DFT results

CaPtGe3 in #107
functional: r²SCAN
average volume per atom: 20 Å3/atom